Computed values

At the r²SCAN+rVV10 level, ReS4Se2Ta2 [No. 156] shows a magnetic moment of 0.02 μ_B/atom.

At the vdW-DF2 level, GeIr2Zn [No. 225] shows a ΔH_f of -0.03 eV per atom.

According to DFT (r2SCAN), Ti5Se4 [I4/m] (at 7.5 GPa) has an average volume per atom of 17.0 Å^3/atom.

According to DFT (LDA), cubic perovskite SrNbO3 [Pm-3m] (-0.8% biaxial strain in the (111) plane) has a calculated bandgap of 0.00 eV.

According to GAM, FeGe2Sc2Zn4 [No. 139] has an average DOS within approximately ±0.2 eV of the Fermi level of 0.517 states/eV per atom, a degree of spin polarisation around E_F of -26.60 % and a maximum local spin moment of 2.702 μB.

According to DFT-PBEsol, Ba2PdRhSn4 [No. 38] (biaxial ε_∥ = +3%, (100) plane) has an E_strain of 10.05 meV atom⁻¹ and a ⟨σ_∥⟩ (tension positive) of 2.061 GPa.

At the hybrid DFT (HSE06) level, CuPt2Zn [No. 225] shows a calculated bandgap of 0.00 eV.

According to hybrid DFT (HSE06), HfNbSnTi [No. 99] has a Debye characteristic temperature from elastic data of 308.8 K.

According to PET-MAD-S 1.6 (machine-learned potential), orthorhombic Cu3Ge (ε_[100] = +2%, uniaxial) has an average volume per atom of 12.4 Å^3/atom.

At the MVS level, HfSe2Te6V2Zr [No. 6] shows a magnetic moment of 0.22 μ_B/atom.

According to PET-MAD-S 1.6 (machine-learned potential), AgCu4Pt3 [No. 25] (ε_[010] = -3%, uniaxial) has an E_strain of 2.877 meV atom⁻¹ and a uniaxial stress (+ tensile, − compressive) of -2.058 GPa.

According to HSE06+D3(BJ), C3H6NSb [No. 15] (at a pressure of 4 GPa) has a calculated minimum direct energy gap of 4.107 eV.